Computed values

## Ti3Os4Ge (321) (space group Im-3m, cubic)
r2SCAN results
surface energy: 3.04 J/m2

## R-Nb2O5 (100)
r2SCAN results
surface energy: 0.82 J/m2

## Hf2ZrIn2N2 (space group P63/mmc, hexagonal), NSP calculation
r2SCAN results
density: 10.12 g/cm³
cohesive energy: 5.80 eV/atom
states at Fermi level: 0.633 per eV per atom

## Ba3InO (110) (space group Pm-3m, cubic)
RPBE results
remark: on (110), next to Ba and In
barrier to splitting adsorbed N2 in RPBE: 2.19 eV
barrier to splitting gaseous N2 in RPBE: 1.90 eV
transition-state energy for splitting N2 in RPBE: 1.9 eV